GeSi2 in P-3m1, -2.4% uniaxial strain parallel to [1-100] / PBE (remark: doubtful: the gap is so narrow that the bands may be inverted) / hole mass (harmonic mean over directions): 0.175 m_e
wurtzite HgTe in P63mc, -1.2% biaxial strain in the (11-20) plane / SevenNet-l3i5 (machine-learned potential) / lowest optical phonon at the zone centre (negative if imaginary): 19.04 cm⁻¹